Computed values

[PBEsol] ordered In0.5Al0.5N (P3m1, #156): cell volume per atom = 13 Å³/atom
[GLLB-SC] Tl2As2SnS6 (P-3) (remark: doubtful): hole effective mass m_h* harmonically averaged over directions = 0.835 m_0
[PBEsol] MoSb2 (Pnnm, #58), +1.6% (001) biaxial strain, out-of-plane dimension fixed (remark: doubtful): longest Sb bond length in the first coordination shell = 3.167 Å
[PBEsol] MoZrN2 (P-3m1, #164), +1% [0001] uniaxial strain: density of states within about 0.2 eV of the Fermi energy = 0.297 states/eV per atom, total energy per atom referenced to zero strain = 2.046 meV atom⁻¹, uniaxial stress σ (positive in tension) = 6.162 GPa
[PBE+D2] V3S4Se2 (P-3m1, #164), +1.5% [11-20] uniaxial strain (remark: doubtful): magnetic moment per atom = 0.1 μB/atom
[PBEsol] YSc4In3N8 (Pm), +1% biaxial strain in the (001) plane: calculated lowest direct band-gap energy E_dir = 1.123 eV
[PBEsol] TiCrCO (Cm, #8): ⟨d_NN⟩ (O site, 6-fold coordination) = 2.234 Å
[MACE-MPA-0 (machine-learned potential)] rock-salt magnesium sulphide (Fm-3m, #225), +1.5% (001) biaxial strain: total energy per atom referenced to zero strain = 3.332 meV atom⁻¹, direction-averaged in-plane stress σ_ip (positive for tension) = 1.933 GPa
[PBEsol] AuIn4 (Ccce): lowest zone-center optical phonon frequency (negative if imaginary) = 29.62 1/cm
[PBEsol] YTOS (Y2Ti2O5S2) (I4/mmm, #139) (remark: doubtful): direction-averaged optical dielectric constant = 6.941, n_∞ (orientational average) = 2.635
[GW (G₀W₀@PBE)] GeSiC2 (P-4m2): calculated energy gap = 2.2 eV
[LDA] normal spinel magnesium orthostannate: cell volume per atom = 11 Å³/atom
[PBE+D3] ZnHgMgTe3 (P3m1, #156): lowest zone-center optical phonon frequency (negative if imaginary) = 21.34 1/cm
[HSE06@PBE] MgBaLi2P2O8 (P-3m1, #164): calculated energy gap = 6.8 eV
[rigid-ion Morse (force field)] Zn2SnGeO6 (R3): G_Hill = 71.80 GPa, modulus of elasticity (Hill average) = 188.1 GPa, elastic stiffness constant C11 = 332.5 GPa, elastic stiffness constant C12 = 131.2 GPa, elastic stiffness constant C13 = 80.42 GPa, elastic stiffness constant C33 = 258.9 GPa
[PET-MAD-S 1.6+D3(BJ) (machine-learned potential)] ordered In0.75Ga0.25Te0.25Se0.75 (Pm, #6), -1.5% (001) biaxial strain: cell volume per atom = 29 Å³/atom